Calculated properties

When AuGaSiO5 (P21/c) is calculated with r²SCAN+rVV10, the enthalpy of formation is -1.81 eV per atom.
When ZnScN (Amm2) is calculated with r2SCAN meta-GGA, the theoretical density is 5.29 g cm⁻³, the formation energy with respect to competing phases is 93 meV per atom, the cohesive energy per atom is 4.79 eV per atom and the density of states at the Fermi level is 0.14 per eV per atom.
When YAg2ScO4 (P21/m) is calculated with r2SCAN meta-GGA, the volume per atom is 15.1 A^3/atom.
When Pb7C2 (C2/m) is calculated with r2SCAN meta-GGA, the enthalpy of formation is 0.03 eV per atom.